{"compound": "Hf2Co3Sn2", "space_group": "R3m", "method": "r2SCAN", "orbital-resolved DOS at E_F for Hf 5d (eV⁻¹ per Hf atom)": 0.47, "orbital-resolved DOS at E_F for Co 3d (eV⁻¹ per Co atom)": 0.69, "orbital-resolved DOS at E_F for Sn 5s (eV⁻¹ per Sn atom)": 0.012, "orbital-resolved DOS at E_F for Sn 5p (eV⁻¹ per Sn atom)": 0.27}
{"compound": "Zr2Zn2InAl", "space_group": "P-6m2", "method": "r2SCAN", "orbital-resolved DOS at E_F for Zr 4d (eV⁻¹ per Zr atom)": 0.77, "orbital-resolved DOS at E_F for Zn 3d (eV⁻¹ per Zn atom)": 0.012, "orbital-resolved DOS at E_F for In 5s (eV⁻¹ per In atom)": 0.005, "orbital-resolved DOS at E_F for In 5p (eV⁻¹ per In atom)": 0.085, "orbital-resolved DOS at E_F for Al 3p (eV⁻¹ per Al atom)": 0.15}
{"compound": "Ti3Te", "space_group": "P21/m", "method": "r2SCAN", "orbital-resolved DOS at E_F for Ti 3d (eV⁻¹ per Ti atom)": 0.75, "orbital-resolved DOS at E_F for Te 5s (eV⁻¹ per Te atom)": 0.010, "orbital-resolved DOS at E_F for Te 5p (eV⁻¹ per Te atom)": 0.055}
{"compound": "V3NiRh4", "space_group": "Pmma", "method": "r2SCAN", "orbital-resolved DOS at E_F for V 3d (eV⁻¹ per V atom)": 0.87, "orbital-resolved DOS at E_F for Ni 3d (eV⁻¹ per Ni atom)": 0.78, "orbital-resolved DOS at E_F for Rh 4d (eV⁻¹ per Rh atom)": 0.47}
{"compound": "La4C2Cl5", "space_group": "Immm", "method": "r2SCAN+rVV10", "orbital-resolved DOS at E_F for La 5d (eV⁻¹ per La atom)": 0.42, "orbital-resolved DOS at E_F for La 4f (eV⁻¹ per La atom)": 0.034, "orbital-resolved DOS at E_F for C 2p (eV⁻¹ per C atom)": 0.013, "orbital-resolved DOS at E_F for Cl 3p (eV⁻¹ per Cl atom)": 0.027}
{"compound": "Sc6Ni2Cu", "space_group": "Immm", "method": "r2SCAN", "orbital-resolved DOS at E_F for Sc 3d (eV⁻¹ per Sc atom)": 1.15, "orbital-resolved DOS at E_F for Ni 3d (eV⁻¹ per Ni atom)": 0.31, "orbital-resolved DOS at E_F for Cu 3d (eV⁻¹ per Cu atom)": 0.17}
{"compound": "NiRh2Pt6", "space_group": "C2/m", "method": "r2SCAN", "orbital-resolved DOS at E_F for Ni 3d (eV⁻¹ per Ni atom)": 1.09, "orbital-resolved DOS at E_F for Rh 4d (eV⁻¹ per Rh atom)": 1.43, "orbital-resolved DOS at E_F for Pt 5d (eV⁻¹ per Pt atom)": 0.98}
{"compound": "HfRh6Al5", "space_group": "Cmmm", "method": "r2SCAN", "orbital-resolved DOS at E_F for Hf 5d (eV⁻¹ per Hf atom)": 0.24, "orbital-resolved DOS at E_F for Rh 4d (eV⁻¹ per Rh atom)": 0.36, "orbital-resolved DOS at E_F for Al 3p (eV⁻¹ per Al atom)": 0.17}
{"compound": "Mg5Ge3", "space_group": "I4/mcm", "method": "r2SCAN", "orbital-resolved DOS at E_F for Ge 4s (eV⁻¹ per Ge atom)": 0.024, "orbital-resolved DOS at E_F for Ge 4p (eV⁻¹ per Ge atom)": 0.56}
{"compound": "Pb2AuNpO8", "space_group": "C2/m", "method": "r2SCAN", "orbital-resolved DOS at E_F for Pb 6s (eV⁻¹ per Pb atom)": 0.25, "orbital-resolved DOS at E_F for Pb 6p (eV⁻¹ per Pb atom)": 0.017, "orbital-resolved DOS at E_F for Au 5d (eV⁻¹ per Au atom)": 0.15, "orbital-resolved DOS at E_F for Np 6d (eV⁻¹ per Np atom)": 0.021, "orbital-resolved DOS at E_F for Np 5f (eV⁻¹ per Np atom)": 0.33, "orbital-resolved DOS at E_F for O 2p (eV⁻¹ per O atom)": 0.084}
{"compound": "Nb2Ru2In", "space_group": "Cmcm", "method": "r2SCAN", "orbital-resolved DOS at E_F for Nb 4d (eV⁻¹ per Nb atom)": 0.31, "orbital-resolved DOS at E_F for Ru 4d (eV⁻¹ per Ru atom)": 0.23, "orbital-resolved DOS at E_F for In 5s (eV⁻¹ per In atom)": 0.011, "orbital-resolved DOS at E_F for In 5p (eV⁻¹ per In atom)": 0.082}
{"compound": "Fe5Ni4", "space_group": "I4/mmm", "method": "r2SCAN", "orbital-resolved DOS at E_F for Fe 3d (eV⁻¹ per Fe atom)": 0.39, "orbital-resolved DOS at E_F for Ni 3d (eV⁻¹ per Ni atom)": 0.27}
{"compound": "Mn2FeO4", "space_group": "C2/m", "method": "r2SCAN+U", "orbital-resolved DOS at E_F for Mn 3d (eV⁻¹ per Mn atom)": 0.51, "orbital-resolved DOS at E_F for Fe 3d (eV⁻¹ per Fe atom)": 0.27, "orbital-resolved DOS at E_F for O 2p (eV⁻¹ per O atom)": 0.18}
{"compound": "ScHfCo2", "space_group": "Fm-3m", "method": "r2SCAN", "orbital-resolved DOS at E_F for Sc 3d (eV⁻¹ per Sc atom)": 0.24, "orbital-resolved DOS at E_F for Hf 5d (eV⁻¹ per Hf atom)": 0.45, "orbital-resolved DOS at E_F for Co 3d (eV⁻¹ per Co atom)": 0.16}
{"compound": "Y2Ir2Al", "space_group": "Immm", "method": "r2SCAN", "orbital-resolved DOS at E_F for Y 4d (eV⁻¹ per Y atom)": 0.46, "orbital-resolved DOS at E_F for Ir 5d (eV⁻¹ per Ir atom)": 0.28, "orbital-resolved DOS at E_F for Al 3p (eV⁻¹ per Al atom)": 0.42}
{"compound": "Pt2Zn11", "space_group": "I-43m", "method": "r2SCAN", "orbital-resolved DOS at E_F for Pt 5d (eV⁻¹ per Pt atom)": 0.048, "orbital-resolved DOS at E_F for Zn 3d (eV⁻¹ per Zn atom)": 0.003}
{"compound": "PtIrO4", "space_group": "P2/m", "method": "r2SCAN", "orbital-resolved DOS at E_F for Pt 5d (eV⁻¹ per Pt atom)": 0.22, "orbital-resolved DOS at E_F for Ir 5d (eV⁻¹ per Ir atom)": 0.62, "orbital-resolved DOS at E_F for O 2p (eV⁻¹ per O atom)": 0.15}
{"compound": "YNi5P2", "space_group": "Immm", "method": "r2SCAN", "orbital-resolved DOS at E_F for Y 4d (eV⁻¹ per Y atom)": 0.44, "orbital-resolved DOS at E_F for Ni 3d (eV⁻¹ per Ni atom)": 0.82, "orbital-resolved DOS at E_F for P 3p (eV⁻¹ per P atom)": 0.41}
{"compound": "Pt2ZrGa", "space_group": "Cmcm", "method": "r2SCAN", "orbital-resolved DOS at E_F for Pt 5d (eV⁻¹ per Pt atom)": 0.15, "orbital-resolved DOS at E_F for Zr 4d (eV⁻¹ per Zr atom)": 0.40, "orbital-resolved DOS at E_F for Ga 4s (eV⁻¹ per Ga atom)": 0.025, "orbital-resolved DOS at E_F for Ga 4p (eV⁻¹ per Ga atom)": 0.23}
{"compound": "Y6Au2N", "space_group": "P2_1/c", "method": "r2SCAN", "orbital-resolved DOS at E_F for Y 4d (eV⁻¹ per Y atom)": 0.81, "orbital-resolved DOS at E_F for Au 5d (eV⁻¹ per Au atom)": 0.062, "orbital-resolved DOS at E_F for N 2p (eV⁻¹ per N atom)": 0.053}
{"compound": "YRh2Sb", "space_group": "P2_1/m", "method": "r2SCAN", "orbital-resolved DOS at E_F for Y 4d (eV⁻¹ per Y atom)": 0.33, "orbital-resolved DOS at E_F for Rh 4d (eV⁻¹ per Rh atom)": 0.49, "orbital-resolved DOS at E_F for Sb 5s (eV⁻¹ per Sb atom)": 0.026, "orbital-resolved DOS at E_F for Sb 5p (eV⁻¹ per Sb atom)": 0.29}
{"compound": "Sc2Cu2Ge3", "space_group": "Cmcm", "method": "r2SCAN", "orbital-resolved DOS at E_F for Sc 3d (eV⁻¹ per Sc atom)": 0.51, "orbital-resolved DOS at E_F for Cu 3d (eV⁻¹ per Cu atom)": 0.070, "orbital-resolved DOS at E_F for Ge 4s (eV⁻¹ per Ge atom)": 0.015, "orbital-resolved DOS at E_F for Ge 4p (eV⁻¹ per Ge atom)": 0.16}
{"compound": "Ba2IrCu", "space_group": "Amm2", "method": "r2SCAN", "orbital-resolved DOS at E_F for Ba 5d (eV⁻¹ per Ba atom)": 0.19, "orbital-resolved DOS at E_F for Ir 5d (eV⁻¹ per Ir atom)": 0.28, "orbital-resolved DOS at E_F for Cu 3d (eV⁻¹ per Cu atom)": 0.099}
{"compound": "LaV2Al20", "space_group": "Fd-3m", "method": "r2SCAN", "orbital-resolved DOS at E_F for La 5d (eV⁻¹ per La atom)": 0.44, "orbital-resolved DOS at E_F for La 4f (eV⁻¹ per La atom)": 0.22, "orbital-resolved DOS at E_F for V 3d (eV⁻¹ per V atom)": 0.73, "orbital-resolved DOS at E_F for Al 3p (eV⁻¹ per Al atom)": 0.19}
{"compound": "V2NiPd6", "space_group": "Fmmm", "method": "r2SCAN", "orbital-resolved DOS at E_F for V 3d (eV⁻¹ per V atom)": 1.25, "orbital-resolved DOS at E_F for Ni 3d (eV⁻¹ per Ni atom)": 0.92, "orbital-resolved DOS at E_F for Pd 4d (eV⁻¹ per Pd atom)": 0.34}
{"compound": "NiPtBi4", "space_group": "P2_1/c", "method": "r2SCAN+rVV10", "orbital-resolved DOS at E_F for Ni 3d (eV⁻¹ per Ni atom)": 0.29, "orbital-resolved DOS at E_F for Pt 5d (eV⁻¹ per Pt atom)": 0.13, "orbital-resolved DOS at E_F for Bi 6s (eV⁻¹ per Bi atom)": 0.029, "orbital-resolved DOS at E_F for Bi 6p (eV⁻¹ per Bi atom)": 0.33}
{"compound": "NbZnAl2", "space_group": "I-4m2", "method": "r2SCAN", "orbital-resolved DOS at E_F for Nb 4d (eV⁻¹ per Nb atom)": 0.95, "orbital-resolved DOS at E_F for Zn 3d (eV⁻¹ per Zn atom)": 0.019, "orbital-resolved DOS at E_F for Al 3p (eV⁻¹ per Al atom)": 0.16}
{"compound": "Sc2Ir2Ga3Al", "space_group": "Cm", "method": "r2SCAN", "orbital-resolved DOS at E_F for Sc 3d (eV⁻¹ per Sc atom)": 0.81, "orbital-resolved DOS at E_F for Ir 5d (eV⁻¹ per Ir atom)": 0.45, "orbital-resolved DOS at E_F for Ga 4s (eV⁻¹ per Ga atom)": 0.035, "orbital-resolved DOS at E_F for Ga 4p (eV⁻¹ per Ga atom)": 0.37, "orbital-resolved DOS at E_F for Al 3p (eV⁻¹ per Al atom)": 0.36}
{"compound": "NbNi2Zn", "space_group": "Fm-3m", "method": "r2SCAN", "orbital-resolved DOS at E_F for Nb 4d (eV⁻¹ per Nb atom)": 1.49, "orbital-resolved DOS at E_F for Ni 3d (eV⁻¹ per Ni atom)": 0.97, "orbital-resolved DOS at E_F for Zn 3d (eV⁻¹ per Zn atom)": 0.015}
{"compound": "CeRu3B2", "space_group": "P6/mmm", "method": "r2SCAN", "orbital-resolved DOS at E_F for Ce 5d (eV⁻¹ per Ce atom)": 0.33, "orbital-resolved DOS at E_F for Ce 4f (eV⁻¹ per Ce atom)": 0.90, "orbital-resolved DOS at E_F for Ru 4d (eV⁻¹ per Ru atom)": 0.71, "orbital-resolved DOS at E_F for B 2p (eV⁻¹ per B atom)": 0.17}
{"compound": "Sc3Cu2Au", "space_group": "P-3m1", "method": "r2SCAN", "orbital-resolved DOS at E_F for Sc 3d (eV⁻¹ per Sc atom)": 0.74, "orbital-resolved DOS at E_F for Cu 3d (eV⁻¹ per Cu atom)": 0.11, "orbital-resolved DOS at E_F for Au 5d (eV⁻¹ per Au atom)": 0.084}
{"compound": "Mo2Rh5Pt", "space_group": "Amm2", "method": "r2SCAN", "orbital-resolved DOS at E_F for Mo 4d (eV⁻¹ per Mo atom)": 0.70, "orbital-resolved DOS at E_F for Rh 4d (eV⁻¹ per Rh atom)": 0.87, "orbital-resolved DOS at E_F for Pt 5d (eV⁻¹ per Pt atom)": 0.59}